DFT results

Q: What does r²SCAN molecular dynamics give for the recoil ejection of O from the surface of bare bixbyite Y2O3(111) (kick along the outward normal to the O atom, which has 3 O-Y bonds to the surface and is outermost, 1.94 nm² cell at 0 K) (remark: not checked against measurements)?
A: The outward kinetic energy left to the O once it has escaped (estimated after a recoil of 10.19 eV) is 0.33 eV and the outward kinetic energy left to the O once it has escaped (estimated after a recoil of 13.69 eV) is 3.91 eV.

Q: What does rev-vdW-DF2 give for CH3CH(CH3)OH* → CH3CH(CH3)O* + H* on Mo(110) already carrying 2.7 × 10¹⁴ CH2CHCH2/cm² (1.12 nm² cell) (remark: the barrier may be too high, as the path starts above the reactants' lowest state)?
A: The O-H distance in the transition state (breaking bond) is 1.17 Å, the magnitude of the transition state's imaginary frequency (rigid slab) is 954 cm-1, the net Bader charge on the adsorbate in the transition state is -0.39 e and the zero-point correction to the forward barrier is -0.18 eV.